The reaction Si-H* + InMe3 → Si-InMe2* + CH4 (ligand exchange on a hydrogen-ended surface) on Si(110), with one H on each top Si atom (1.25 nm² cell) was studied in transition-state theory on rev-vdW-DF2//r2SCAN+rVV10 (remark: not checked against measurements), where its log10 of the reaction rate per free site (s⁻¹) from the gas phase at 1 Torr and 100 °C equals -10.3, its log10 of the reaction rate per free site (s⁻¹) from the gas phase at 1 Torr and 200 °C equals -8.1, its log10 of the reaction rate per free site (s⁻¹) from the gas phase at 1 Torr and 300 °C equals -6.7, its log10 of the reaction rate per free site (s⁻¹) from the gas phase at 1 Torr and 400 °C equals -5.6, its log10(k/s⁻¹) from the adsorbed state at 100 °C equals -3.2 and its log10(k/s⁻¹) from the adsorbed state at 200 °C equals 0.1.
Within ωB97M-V/SMD//B3LYP-D4 with 12 explicit outer waters, the reaction [Sn(C6H4O2)(OH)2(H2O)2](aq) ⇌ [Sn(C6H4O2)(OH)3(H2O)]⁻(aq) + H⁺(aq) (ligand, in any protonation state: catecholate) (remark: this method missed its lab check; the method's mean absolute error on like measurements is 1.6 log units) is found to have a −log₁₀ K_a (T = 25 °C) of 4.2 and a standard reaction Gibbs energy at 25 °C of 23.9 kJ mol⁻¹.
Within r2SCAN + transition-state theory, interstitial H in amorphous In-Ga-Zn-O with an In:Ga:Zn atomic ratio of 2:1:3 (remark: a learned potential made the glass; the activation energy is too high, to judge by measurements) is found to have a standard deviation among samples of the activation energy of the defect diffusivity D, charge +1, 100 to 400 °C of 0.14 eV.
The etch step (*Ge)GeBr3 + F(g) → *Ge• + GeBr3F(g) (F• breaking the last Ge-Ge back bond; once the site has reacted with 2 Br2) on Ge(100)-(2×1), with one Br on each dimer atom (1.28 nm² cell) was studied in HSE06-D3(BJ)//r2SCAN+rVV10 (remark: not checked against measurements; includes the strain of a crowded layer; other bonds change too), where its ΔE (separated reactants → separated products) equals -4.75 eV, its reaction energy with products still adsorbed, relative to the separated reactants equals -5.32 eV and its ΔE_des of the gaseous product equals 0.56 eV.
the step Si2H6* + F* → SiH3SiH2* + HF* on Ir(211) with a preadsorbed F coverage of 12.8 nm⁻² (supercell area of 1.09 nm²) was studied in harmonic transition-state theory on RPBE//rev-vdW-DF2 (remark: the layer rearranges into a higher form than its reference, and a lower one may exist; an adsorbed state may be short-lived; an adsorbate has partly split; an earlier saddle may be higher), where its log10 k_b (s⁻¹ per site, unit coverages) at 300 °C equals 6.7.
the silyl-transfer reaction SiF4 + Si2Cl6 → SiCl3SiF3 + SiCl3F in the gas phase was studied in r2SCAN-D4//ωB97X-D3(BJ) (remark: not checked against measurements), where its ΔH‡(298 K) relative to separated reactants on the singlet surface equals 288.4 kJ mol⁻¹.
Within PBEsol on r2SCAN geometries, Fe on C's site in Ta2C (P-3m1) (remark: not checked against measurements) is found to have a dissolution energy of Fe with bulk Fe and diamond as reference states of 6.34 eV.
cyclo[CH2CH2CH2CH2CH2CH2]/tetragonal MoSi2(110), Mo/Si termination was studied in optB88-vdW//rev-vdW-DF2 (remark: the same calculation in rev-vdW-DF2 missed its lab check on binding energies), where its harmonic Gibbs free energy of adsorption at 10 Pa and 200 °C equals 0.39 eV, its harmonic Gibbs free energy of adsorption at 10 Pa and 300 °C equals 0.62 eV and its harmonic Gibbs free energy of adsorption at 10 Pa and 400 °C equals 0.84 eV.
Within r²SCAN, a Zn atom (neighbours O at 1.92, 1.94, 1.96 and 2.09 Å; nearest metal Zn at 2.97 Å; 2.47 Å from the defect) at interstitial H (charge +1; as a hydroxyl; nearest metals Zn at 2.4 Å, Zn at 2.5 Å, Zn at 2.5 Å, In at 2.8 Å and Zn at 2.9 Å) in amorphous In-Zn oxide (In:Zn = 2:1) (remark: such values missed their lab check; a learned potential made the glass) is found to have a ⁶⁷Zn quadrupole coupling C_Q (eQV_zz/h) of 22.3 MHz and a η_Q of 0.41.
Within HSE06, Ga_i diffusion in cubic zinc sulphide (path: the lowest for long-range travel, charge +3) (remark: a rival form or path lies close; not checked against measurements) is found to have a migration volume (positive if pressure raises the barrier) of 4.1 Å3, a strain derivative of the migration barrier for biaxial strain in the (001) plane (tensile positive), minimum over orientations of -89 meV/%, a biaxial strain sensitivity of the activation energy for migration, (001) plane, tension positive, signed maximum over orientations of 25 meV/%, a (∂E_m/∂ε)_min over orientations, uniaxial stress along [110], tension positive of -45 meV/% and a maximum strain derivative of the migration barrier over orientations, uniaxial stress along [110] (tensile strain positive) of 38 meV/%.
Within HSE06 ΔSCF on r2SCAN+rVV10 geometries, a C atom (bonded to 3 H and Hf) of intact adsorbed HfCp2Me2 on dried non-crystalline SiO2 with strained, surface-exposed Si and free OH at an areal density of 1.4 nm⁻² (adsorbate coverage of 0.69 per nm²) (remark: its lab check passed, but had no case like this; one small patch, and a learned potential made the glass; the surface is metastable, as it has a lower form; partly dissociated, with a bond stretched by over 18%; at best metastable, as a reacted form is lower) is found to have a C 1s core-level binding energy (CLBE, from the surface's pre-adsorption vacuum level, aligned to one measured peak) of 290.06 eV.
Within r²SCAN, cadmium sulphide (F-43m, no. 216) (under (111)[1-10] shear, all other stress components relaxed) is found to have a τ_true(γ = 21%) of 1.87 GPa, a τ_true(γ = 24.5%) of 2.02 GPa, a τ_true(γ = 28%) of 2.15 GPa, a τ_true(γ = 31.5%) of 2.26 GPa, a τ_true(γ = 35%) of 2.29 GPa and a τ_true(γ = 36.8%) of 2.25 GPa.
Within LAK on r2SCAN geometries, ZnSe (F-43m) with I replacing 3.12% of the Se atoms (6.9×10²⁰ cm⁻³) (neutral dopants arranged periodically, fixed undoped r2SCAN cell, without spin-orbit interaction) (remark: not checked against measurements; the sampled k-points may miss some valleys) is found to have an E_F relative to the CB edge of 1.059 eV.
Within optB88-vdW//rev-vdW-DF2, the reaction SiH3CH3* → CH3* + SiH3* on Si-terminated CoSi2(111) precovered with 0.7 iPr-dad per nm² (1.49 nm² cell, iPr-dad: 1,4-diisopropyl-1,4-diazabutadiene) (remark: the same calculation in rev-vdW-DF2 missed its lab check on clean surfaces' barriers) is found to have an activation barrier relative to the adsorbed reactant of 2.02 eV, a reverse barrier referenced to the products adsorbed separately of 2.64 eV and a saddle-point energy with respect to the gaseous reactant of 1.56 eV.
Within PBEsol on HSE06 geometries, a Si dangling bond (backed by two O and one Si) with B in place of the Si (charge 0; 1.0 Å into the amorphous SiO2 from the interface; nearest its centre are B at 0.0 Å, O at 1.4 Å and O at 1.4 Å) in a stack of SiO2 layer on the (110) surface of silicon (remark: atoms' shifts narrowly missed their lab check; one small model of the interface) is found to have an initial-state O 1s BE shift due to the defect for the atom with the higher of 2 distinct values 4.0 Å from its center of 0.15 eV and an O 1s ΔBE due to the defect (initial state, single atom, r = 4.1 Å from the defect centre) of -0.01 eV.
Within G0W0@ωB97X-D3(BJ)//ωB97X-D3(BJ), gaseous Ru(CO)2(CNMe) (name: dicarbonyl(methyl isocyanide)ruthenium) (remark: not checked against measurements) is found to have a BE of occupied level 1 (levels counted from the highest, degeneracies grouped) of 6.3 eV, a BE of occupied level 2 (levels counted from the highest, degeneracies grouped) of 7.5 eV, a BE of occupied level 3 (levels counted from the highest, degeneracies grouped) of 7.7 eV, a BE of occupied level 4 (levels counted from the highest, degeneracies grouped) of 8.8 eV, a BE of occupied level 5 (levels counted from the highest, degeneracies grouped) of 13.1 eV and a BE of occupied level 6 (levels counted from the highest, degeneracies grouped) of 13.3 eV.